DFT results

Calculations on GeSi5 [I-4m2] (-2.25% biaxial strain in the (001) plane, other dimensions held) with HSE06@PBE yield a calculated Eg of 0.96 eV.
Calculations on NbRuCoAl [P4mm] (+2% uniaxial strain along [001]) with DFT (r2SCAN) yield a DOS within ~0.2 eV of EF of 0.763 states/eV per atom, an average vF of 2.840 10⁵ m/s, a strain energy per atom of 4.846 meV/atom and a longitudinal stress in uniaxial tension (+) or compression (−) of 5.223 GPa.
Experiment gives unstrained TiO2 (rutile, P42/mnm) a = 4.592, c = 2.957 Å and a density of 4.26 g/cm³ (white pigment). Calculations on rutile (titanium dioxide) (-0.5% biaxial strain in the (001) plane) with DFT (PBEsol) yield an a-axis lattice constant of 4.571 Å, a unit-cell edge length c of 2.950 Å, a volumetric mass density of 4.303 g/cm3, a mean nearest-neighbour distance of 1.944 Å, a shortest bond length from Ti to its first coordination sphere of 1.944 Å and a longest Ti bond length in the first coordination shell of 1.967 Å.
Calculations on ZrSi5N8 [Pm] with AM05 yield an effective mass of electrons of 1.11 m0.
In the lab, SrRuO3 (orthorhombic, Pnma) at ambient pressure shows a density of 6.484 g/cm³. With DFT (PBE), we obtain for cubic SRO (at 6 GPa) (remark: not the ground state) an a-axis lattice constant of 3.926 Å, a volumetric mass density of 6.497 g/cm3, a mean nearest-neighbour distance of 2.125 Å, a shortest bond length from Sr to its first coordination sphere of 2.776 Å, a longest Sr bond length in the first coordination shell of 2.776 Å and a relative volume variation of -3.468 %.
Calculations on Ag2TaNbO6 [R3] (-1% biaxial strain in the (0001) plane) with DFT (PBE) yield a strain energy per atom of 1.925 meV/atom and a direction-averaged in-plane stress σip (positive for tension) of -2.272 GPa.
Measurements on Mn (phase not stated) find a band gap of 0 eV (a metal, no gap). Calculations on Mn [Im-3m] with DFT (PBEsol) yield a calculated Eg of 0.00 eV.
Calculations on Mn2CoPdNi4 [Pmmm] (on the lattice of Mn2PtPdNi4) with DFT (PBEsol) yield a net spin moment of 1.30 μB per atom.
With DFT (PBEsol), we obtain for CrFeHgZn [P4mm] (at 6 GPa) (remark: not the ground state) an a-axis lattice constant of 3.067 Å, a unit-cell edge length c of 5.962 Å, a volumetric mass density of 11.07 g/cm3, a mean nearest-neighbour distance of 2.576 Å, a shortest bond length from Fe to its first coordination sphere of 2.505 Å and a longest Fe bond length in the first coordination shell of 2.722 Å.
With DFT (PBEsol), we obtain for LaYAl2O6 [P4/mmm] a calculated minimum vertical band gap of 3.429 eV.
Calculations on TaNb2N3 [P-6m2] (+1.5% biaxial strain in the (0001) plane) with DFT (r2SCAN) yield a volume per atom of 11.1 Å³ per atom.
With PET-MAD-S 1.6 (machine-learned potential), we obtain for SnSi5C4Ge2 [P3m1] an elastic constant C44 of 68.92 GPa.